Within LAK on r2SCAN geometries, an O atom (bonded to 2 In and 2 Zn; 3.53 Å from the defect) at interstitial H (charge +1; as a hydroxyl; nearest metals Zn at 2.4 Å, Ga at 2.6 Å, Zn at 2.6 Å, Zn at 2.7 Å and In at 2.8 Å) in amorphous mixed oxide of indium, gallium and zinc in the atomic proportions 5:1:6 (remark: such values missed their lab check; a learned potential made the glass) is found to have a ¹⁷O C_Q of -1.83 MHz. An ordered monolayer of the carboxylic acid C7H5F9O2 (R-COOH → RCOO* + H*, R = 1H,1H,2H,2H-perfluorohexyl, H* on a surface anion) on bare monoclinic ZrO2(-111) was studied in BEEF-vdW on rev-vdW-DF2 geometries (remark: this kind of calculation missed its lab check), where its more stable of the coverages 2.25 and 3.38 by energy per molecule equals 2.25 molecules/nm². Within r2SCAN ΔSCF, the nearest metal to an H on metal at an O vacancy holding two H (charge 0) in amorphous Ga-Zn oxide (Ga:Zn = 1:1) (remark: not checked against measurements; a learned potential made the glass; some sites include a lasting rearrangement of the glass) is found to have an average Zn 2p chemical shift at 7 zinc sites from the mean zinc binding energy in the defect-free film of 0.07 eV, a Zn 2p CLS (min. of 7 Zn sites, site BE minus average Zn BE in the defect-free film) of -0.13 eV, a Zn 2p chemical shift with respect to the average Zn 2p binding energy in the defect-free film, highest of 7 sites where that atom is zinc of 0.49 eV and a 1-standard-deviation spread of the Zn 2p XPS chemical shift over the 7 sites at which that atom is zinc of 0.21 eV. normal-density amorphous SiO2 prepared by bond switching with a single Mo interstitial (mean over the most stable site of each cell) was studied in HSE06 on r2SCAN geometries (remark: not checked against measurements; the glass is a bond-switching model), where its trap level E_t − E_v (3+/2+) equals 0.69 eV, its trap level E_t − E_v (2+/+) equals 3.20 eV and its trap level E_t − E_v (+/0) equals 4.64 eV. Within HSE06 on r2SCAN+rVV10 geometries, polar orthorhombic (Pca21) ZrO2 with Ti on 12.5% of the cation sites ((111) film biaxially strained by +2%, one Zr28Ti4O64 SQS, P reversal in 32 f.u., lowest path found, path unconstrained) (remark: the polar phase is strongly distorted) is found to have a calculated band gap E_g (at the transition state) of 4.82 eV. The reaction O-SiH(NMe2)2* + H2O → O-SiH(NMe2)(OH)* + HNMe2 (co-reactant's ligand exchange; following O-H* + SiH(NMe2)3 → O-SiH(NMe2)2* + HNMe2; the grafted Si is bonded to one O of the surface) on hydroxylated m-HfO2(-111) with 2.3 terminal and 2.3 bridging OH per nm² (calculated in a cell of 1.31 square nanometers) was studied in rev-vdW-DF2//r2SCAN+rVV10 (remark: not checked against measurements), where its pre-reaction adsorption energy (negative = energetically favorable) equals -1.25 eV and its net energy change from isolated reactants to isolated products equals -0.98 eV. the transition state of the gas-phase protolysis Ta(OH)3I2 + H2O → Ta(OH)4I + HI (singlet path, step 2 of 2) was studied in ωB97X-D3(BJ), where its H–I distance (bond formed in the reaction) equals 1.78 Å and its Mayer bond order of the new H–I bond made by the reaction equals 0.73. Within r2SCAN+rVV10//rev-vdW-DF2, the reaction SiH3CH3* → SiH2CH3* + H* on Si-terminated TaSi2(10-12) precovered with 15.7 F per nm² (1.53 nm² cell) (remark: the same calculation in rev-vdW-DF2 missed its lab check on clean surfaces' barriers; the layer has a lower arrangement that the search missed; the surface itself rearranges; counts from the reactant's rearranged layer; the search may have missed a lower arrangement of the layer; may include a further rebuilding of the surface; any barrier to entering the layer is left out) is found to have a transition-state energy referenced to the vapour-phase reactant of -0.02 eV. An N atom (bonded to 2 C and Si, and to In of the surface) of intact adsorbed SiMe3(NMe2) on bare bixbyite In2O3(111) (coverage 0.56 per nm²) was studied in PBEsol ΔSCF on r2SCAN+rVV10 geometries (remark: not checked against measurements), where its ΔBE(N 1s) vs. N bonded to 2 C and 1 Si in Me3SiNMe2(g) equals 0.84 eV. The reaction O-H* + MgCp2 → O-Mg(C5H5)* + CpH (first ligand exchange) on amorphous SiO2 with a surface OH density of 4.1 nm⁻² (calculated in a cell of 1.45 square nanometers) was studied in r2SCAN+rVV10 (remark: a ligand has slipped in that state; one patch of a glass that a learned potential made; the reference surface relaxed to a lower form), where its vibrational zero-point contribution to the adsorption energy ΔE_ads in the pre-reaction complex equals -0.03 eV. Within harmonic transition-state theory on optB88-vdW//rev-vdW-DF2, the reaction Ru(hfac)2(CO)2* → Ru(CF3C(O)CC(CF3)O)(hfac)(CO)2* + H* on Ru(0001) precovered with 23.9 B per nm² (1.59 nm² cell, hfac: hexafluoroacetylacetonate) (remark: the same calculation in rev-vdW-DF2 missed its lab check on clean surfaces' barriers; the barrier may be too high, as the path starts above the reactants' lowest state; the search may have missed a lower arrangement of the layer; may be too fast, as any rise to the separated fragments isn't counted) is found to have a log10 of the rate constant of the forward reaction in s⁻¹ at 200 °C of -0.1, a log10 of the rate constant of the forward reaction in s⁻¹ at 300 °C of 2.2, a log10 of the rate constant of the forward reaction in s⁻¹ at 400 °C of 3.8 and a log10 of the reactive sticking coefficient at 300 °C of -6.2. the complex of Ti(CH2)Cl3 with H2O produced in the gas-phase abstraction reaction between Ti(CH3)Cl3 and OH (doublet state) was studied in PW6B95-D3(BJ)//ωB97X-D3(BJ) (remark: not checked against measurements), where its enthalpy change from the free reactants at 298 K equals -111.4 kJ mol⁻¹. K on Ga's site in GaAl7N8 (space group Cm) (an ordered alloy) was studied in DD-RSH-CAM (remark: a further charge may be stable), where its highest stable charge q equals 2 e and its lower limit of the stable charge states equals -2 e. Within r2SCAN+rVV10, the band of the antisymmetric Hf-N stretch of N bonded to two C and Hf (mixed with the rock of CH3 bonded to N; one mode per cell) at the reacting site after the step N-H* + Hf(NMe2)4 → N-Hf(NMe2)3* + HNMe2 on β-Si3N4(0001) with 6.0 NH2 and 6.0 NH per nm² (1.5 nm² cell) (remark: the product may have lower forms; less sure, as it couples to atoms that were held) is found to have a contrib. of named motion to band of 30 %. Within r2SCAN+rVV10, an N atom (bonded to 2 C and Si, and to Zn of the surface) of intact adsorbed SiMe3(NMe2) on bare zinc-blende ZnS(110) (adsorbate coverage of 0.82 per nm²) is found to have an internuclear distance of the nitrogen-carbon bond of 1.48 Å, an internuclear distance of the nitrogen-silicon bond of 1.82 Å, a d(N–Zn_surf) of 2.14 Å and a vertical position with respect to the top non-H surface atom prior to adsorption of 2.0 Å. A Zn atom (neighbours O at 1.90, 1.92 and 2.01 Å; nearest metal In at 2.95 Å; 1.65 Å from the defect) with the most spin in its sphere at an O vacancy with one H 3.5 Å away (charge 0; as H on metal; the missing O was bonded to 1 In, 1 Ga and 2 Zn; the metals nearest to the vacant site are Zn at 1.6 Å, Ga at 2.1 Å, Zn at 2.2 Å, Zn at 2.2 Å and Zn at 3.6 Å) in InGaZnO4 with an amorphous structure was studied in HSE06 on r2SCAN geometries (remark: not checked against measurements; a learned potential made the glass; the isotropic part lacks core polarization; this form is never the stable one in HSE06), where its ⁶⁷Zn isotropic hyperfine parameter A_iso equals 129 MHz, its smallest-magnitude principal value of the ⁶⁷Zn hyperfine tensor equals 120 MHz, its ⁶⁷Zn hyperfine tensor eigenvalue of second-largest magnitude equals 123 MHz and its principal ⁶⁷Zn HFCC (largest in magnitude) equals 145 MHz.